Calculated properties

Task: estimate the r²SCAN + transition-state theory with r²SCAN vibrations result for a vacant Ir site in IrAl [Pm-3m] (remark: this method missed its lab check on diffusion in compounds).
Answer: lg D of the migrating defect, D in cm² s⁻¹, 300 °C -42.2

Q: What does r2SCAN give for Ru substituting for Al at the (211) twin boundary in θ-CuAl2 (substituting for Al 0.8 Å from the boundary plane, one solute atom per 0.74 nm²) (remark: not checked against measurements; the solute relaxes over 1 Å off that site)?
A: The E_seg relative to a substitutional site in bulk CuAl2 (negative if bound) is -0.90 eV.

Q: What does transition-state theory on CCSD(T)//PBE0-D3(BJ) give for the gas-phase reaction InMe2(NEt2) → InHMe2 + EtN=CHMe (remark: not checked against measurements)?
A: The decadic logarithm of k∞ in s⁻¹ at a temperature of 200 °C is -1.2, the decadic logarithm of k∞ in s⁻¹ at a temperature of 300 °C is 1.3 and the decadic logarithm of k∞ in s⁻¹ at a temperature of 400 °C is 3.2.

Q: What does r²SCAN+rVV10 give for the etch step (*Si)2SiF2 + H2O2(g) → (*Si)SiF2(OH) + *Si(OH) (H2O2 breaking the Si-Si back bond; once the site has reacted with 1 HF) on Si(100)-(2×1):H with one H on each dimer atom (surface area of 1.18 nm² per cell) (remark: not checked against measurements)?
A: The ΔE_rxn (separated reactants → product) is -4.92 eV and the reaction energy relative to the separated reactants, at the most favorable site found is -5.15 eV.